When P2Te2S in R-3m is calculated with HSE06+D3, the volume is 22.5 Å³/atom.
We ran rev-vdW-DF2 on trigonal Mo$_3$Sn$_2$S$_3$Se$_7$ in P3m1 and found that its volume is 21.7 Å³/atom.
When SrMg₃PbN₄ in P-1, triclinic (ordering with P1 symmetry, 27% of pairs unlike) is calculated with PET-MAD-S 1.6+D3(BJ) (machine-learned potential), the volume is 14.4 Å³/atom.
When ZrWS4 in P2/m is calculated with vdW-DF-cx, the volume is 19.0 Å³/atom.
We ran DFT (LDA) on wurtzite AlP in P63mc (-2.25% biaxial strain in the (0001) plane) and found that its volume is 19.5 Å³/atom.
We ran DFT-PBEsol on Pd3Cu7 in C2/m and found that its volume is 12.4 Å³/atom.
When NaNbI5Cl in P1 is calculated with DFT-PBEsol, the volume is 35.8 Å³/atom.
When orthorhombic Mg$_2$Pb$_3$Se$_3$S$_2$ in Imm2 is calculated with hybrid DFT (HSE06), the volume is 24.9 Å³/atom.